AlCrCl₆ (space group C2, #5); DFT (HSE06); Eg (HSE06 starting point for G₀W₀): 4.08 eV
SrCrF₄ (space group I4/mcm, #140); DFT (HSE06); Eg (HSE06 starting point for G₀W₀): 4.31 eV
FeSbO2F2 (space group C2/c), start: HSE06; DFT (HSE06); Eg (HSE06 starting point for G₀W₀): 2.32 eV
VO (space group Pmmn, #59); DFT (HSE06); Eg (HSE06 starting point for G₀W₀): 3.16 eV
SrCu₂O₃ (space group Cmmm, #65); DFT (HSE06); Eg (HSE06 starting point for G₀W₀): 2.95 eV
FeTaTe₃ (space group P2₁/m, #11), start: HSE06; DFT (HSE06); Eg (HSE06 starting point for G₀W₀): 0.47 eV
Na₄CuO₃ (space group Cc, #9); DFT (HSE06); Eg (HSE06 starting point for G₀W₀): 2.81 eV